Computed values

Task: estimate the r²SCAN result for Ga6NPAs4 [Pm].
Answer: enthalpy of formation -0.4 eV/atom

Q: What does SOGGA give for LiIrSi2O6 [R3]?
A: The enthalpy of formation is -1.9 eV/atom.

Task: estimate the vdW-DF-cx result for CdLi2SiTe4 [I-42m].
Answer: enthalpy of formation -0.5 eV/atom

Task: estimate the PBEsol result for TaIr2Co [Ama2].
Answer: enthalpy of formation -0.5 eV/atom

Task: estimate the HSE06 result for TiAuIn2 [P4/mmm] (remark: doubtful: it includes the strain energy of another functional's geometry).
Answer: enthalpy of formation -0.2 eV/atom

Task: estimate the AM05 result for Sc3Pd2Sn4 [P-6].
Answer: enthalpy of formation -0.7 eV/atom

Task: estimate the r²SCAN result for Cr5Al2C3 [R-3m].
Answer: enthalpy of formation -0.1 eV/atom

Task: estimate the MACE-MPA-0 (machine-learned potential) result for InAlGe2O7 [C2/m].
Answer: enthalpy of formation -2.1 eV/atom